First-principles data

With HSEsol, we obtain for CsErZnTe3 (Cmcm) an energy of formation of -1.28 eV per atom.

Calculations on chalcopyrite AgGaS2 (I-42d) with PBEsol yield an energy of formation of -0.52 eV per atom. Experiment gives it a formation enthalpy of -302.8 kJ/mol (298 K, EMF).

With RPBE, we obtain for tetragonal KN3 (I4/mcm) an energy of formation of -0.02 eV per atom. When it is measured, the formation enthalpy is -0.33 kcal/mol.

Calculations on vacancy-ordered double perovskite Rb2SnBr6 with r2SCANh yield an energy of formation of -1.42 eV per atom.